DFT results

interstitial Ga near the interface of amorphous SiO2 on amorphous InGaZnO4 (model 2) (2.3 Å into the amorphous SiO2 from interface 2, bonded to 4 O at charge +3, bonded to 1 O at charge +1, Fermi level at the VBM of amorphous InGaZnO4, against α-Ga) was studied in HSE06 (remark: one site in one model; its depth differs with its charge; a hybrid's energy for a metal is a doubtful reference; not checked against measurements), where its E^f (q = +2) equals -3.96 eV.

Within optB88-vdW//rev-vdW-DF2, Ni(PF3) on the Ni-terminated (100) surface of δ-Ni2Si (axes b < a < c) bearing 1.9 PF3 species per nm² (cell cross-section 1.05 nm^2) (remark: the same calculation in rev-vdW-DF2 missed its lab check on clean surfaces) is found to have an energy of formation from Ni(s), HF(g), PH3(g) and H2(g) of -3.14 eV and a shift in adsorption energy vs. the clean surface (positive if weaker) of 0.00 eV.

Within rev-vdW-DF2, CH2CH(CH2)O_ads on rhodium (100) (remark: this method missed its lab check) is found to have a formation energy E_f with respect to gaseous CH4, H2O and H2 of 2.36 eV.

SiH3SiHSiH3 at Si-terminated MoSi2(112) (tetragonal polymorph) precovered by 1.8 C6H6 per nm² (cell cross-section 1.65 nm^2) was studied in rev-vdW-DF2 (remark: this method missed its lab check on clean surfaces), where its formation energy ΔEf with respect to gaseous SiH4 and H2 equals -0.95 eV.

Within r²SCAN+rVV10//rev-vdW-DF2, SiH3SiH2SiH2 adsorbed on a silicon-terminated NbSi2(10-12) slab precovered with 16.9 niobium atoms per nm² (cell cross-section 1.53 nm^2) (remark: the same calculation in rev-vdW-DF2 missed its lab check on clean surfaces; the surface itself rearranges; the layer rearranges into a lower form than its reference; an adsorbed state may be short-lived; the layer is metastable) is found to have a formation energy ΔEf with respect to gaseous SiH4 and H2 of -4.31 eV.

H_i near the SiO2/Si0.75Ge0.25(001) interface, Si0.75Ge0.25 strained to Si (5.4 Å into the amorphous SiO2 from interface 1, bonded to 1 O at charge +1, bonded to 1 Si at charge -1, Fermi level at the VBM of Si0.75Ge0.25, against H2 molecules) was studied in HISS (remark: one site in one model; its depth differs with its charge; not checked against measurements), where its E^f (q = +1) equals 1.32 eV.

O_i in a-Ga2O3 (at a site where it rests at charge 0 as a peroxide ion, with O bonded to Ga at 1.93 Å, Ga at 1.95 Å, and O bonded to Ga at 1.93 Å, Fermi level at the conduction band minimum, against ½O2) was studied in DD-PBE0 (remark: a learned potential made the glass; not checked against measurements, and a related check on crystals missed; one site in one model; includes a lasting rearrangement of the glass), where its defect formation energy E^f[X^q] for q = -2 equals -3.31 eV.

Within RPBE//rev-vdW-DF2, HCO adsorbed on Ru(0001) precovered with 5.9 CO per nm² (1.02 nm² cell) (remark: the same calculation in rev-vdW-DF2 missed its lab check on clean surfaces; an adsorbed state may be short-lived) is found to have a formation energy E_f with respect to gaseous CH4, H2O and H2 of 2.19 eV and a shift in adsorption energy vs. the clean surface (positive if weaker) of 0.31 eV.

V_Si near the SiO2/Si0.5Ge0.5(001) interface (Si0.5Ge0.5 pseudomorphic to Si) (Si0.5Ge0.5 side, 4.9 Å from interface 1, Ge_2Si_2 site, EF at Si0.5Ge0.5 VBM, Si chemical potential from Si) was studied in HSE06 (remark: one site in one model; the defect moves or rebonds away from this site; not checked against measurements), where its E^f (q = -3) equals 4.78 eV.

interstitial H near the interface of Hf0.5Zr0.5O2/SiO2 on Si(001) (3.1 Å into the amorphous Hf0.5Zr0.5O2 from interface 2, the first interface of SiO2 with Hf0.5Zr0.5O2, bonded to 1 O at charge +1, bonded to 2 Hf + 1 Zr at charge -1, Fermi level at the VBM of Si, against H2 molecules) was studied in HISS (remark: one site in one model; not checked against measurements), where its E^f (q = +1) equals -1.08 eV and its E^f (q = -1) equals 1.69 eV.

H_O (one H on an O site) in amorphous Al-Sn-Zn oxide with Al:Sn:Zn = 1:2:4 (mean across sites, EF at CBM, reservoirs ½O2 and ½H2) was studied in r2SCAN (remark: a learned potential made the glass; not checked against measurements; some of its traps are shallow in r2SCAN, and may ionise in a larger cell; at some sites another trap is over 1 eV lower), where its defect formation energy E^f[X^q] for q = -1 equals 4.23 eV.

Within DD-PBE0, one F atom replacing one O atom in amorphous Ga-Zn oxide (Ga:Zn atomic ratio 1:1) (site: O, original coordination: 3 Ga (1.85, 1.86, 1.87 Å), Fermi level: CBM, reference states: ½F2 and ½O2) (remark: a learned potential made the glass; not checked against measurements; one site in one model; the ion has left its site, so it's more like an interstitial near a neutral vacancy; includes a lasting rearrangement of the glass) is found to have a defect formation energy E^f[X^q] for q = -1 of 0.02 eV.

interstitial H near the interface of SiO2 on relaxed Si0.25Ge0.75(001) (1.5 Å into the amorphous SiO2 from interface 2, bonded to 1 O at charge +1, bonded to 1 Si at charge -1, Fermi level at the VBM of Si0.25Ge0.75, against H2 molecules) was studied in HISS (remark: one site in one model; the H stays a proton, with its electrons on the stack's own atoms; not checked against measurements), where its E^f (q = 0) equals 1.38 eV.

Within HISS, oxygen interstitial in low-density a-InGaZnO4 with a density of 5.24 g cm⁻³ (relative to (1/2)O2 with EF at the CB minimum, site whose relaxed q = 0 state is a peroxy group, bonds in Å: first O to Ga 1.89 and Zn 2.11, second O to Ga 1.93 and Zn 2.18) (remark: a learned potential made the glass; not checked against measurements, and a related check on crystals missed; one site in one model; includes a lasting rearrangement of the glass) is found to have a defect formation energy E^f[X^q] for q = -2 of -2.28 eV.

H interstitial near the interface of SiO2 on the (0001) and (000-1) faces of 4H-SiC, model 3 (5.0 Å into the amorphous SiO2 from interface 1, the Si face, (0001), of 4H-SiC against SiO2, bonded to 1 O at charge +1, bonded to 1 Si at charge -1, Fermi level at the VBM of 4H-SiC, against H2 molecules) was studied in r2SCAN (remark: one site in one model; not checked against measurements), where its E^f (q = +1) equals 0.12 eV, its E^f (q = 0) equals 2.26 eV and its E^f (q = -1) equals 3.27 eV.

Within HISS, interstitial H near the SiO2/Si(001) interface with 1.5% in-plane biaxial compression (1.4 Å into the amorphous SiO2 from interface 1, bonded to 1 Si at charge +1, bonded to 1 O at charge -1, Fermi level at the VBM of Si, against H2 molecules) (remark: one site in one model; its rebonding leaves an atom further out short of a bond; the H stays a proton, with its electrons on the stack's own atoms; not checked against measurements) is found to have an E^f (q = 0) of 0.87 eV and an E^f (q = -1) of 2.31 eV.